We ran r2SCAN+U on the (021) surface of Cu2Ta4O11 (C2) and found that its surface energy is 1.09 J/m².
When the (01-18) surface of InAlAs2 (R3m) is calculated with r2SCAN+rVV10, the surface energy is 0.80 J/m².
When a (113) slab of FeNi2 intermetallic (P4/mmm) is calculated with r²SCAN, the surface energy is 2.31 J/m².
We ran r2SCAN+rVV10 on the (211) surface of Sn4S5 (I4/m) and found that its surface energy is 0.30 J/m².
We ran r²SCAN on a (01-13) slab of RbHg2AlTe4 (rubidium mercury aluminum telluride) (P3121) and found that its surface energy is 0.22 J/m².
When a (221) slab of Ra3SnO (radium tin oxide) (Pm-3m) is calculated with r2SCAN+rVV10, the surface energy is 0.64 J/m².
When a (110) slab of Rh3In3Ge4 (rhodium indium germanide) (Im-3m) is calculated with r²SCAN, the surface energy is 1.08 J/m².
When a (01-12) slab of TlCu3In7Te12I (R3) is calculated with r2SCAN+rVV10, the surface energy is 0.38 J/m².
When a (101) slab of CaTiAu2Sn2 intermetallic (I-42d) is calculated with r²SCAN, the surface energy is 1.13 J/m².
We ran r2SCAN+U on the (10-10) surface of ZnMnMo3O8 (P63mc) and found that its surface energy is 1.39 J/m².
When a (100) slab of CaPd4As2 (calcium palladium arsenide) (P42/mnm) is calculated with r²SCAN, the surface energy is 1.14 J/m².
We ran r²SCAN on a (11-22) slab of Cu9Zn7Ga2 intermetallic (P-31m) and found that its surface energy is 1.23 J/m².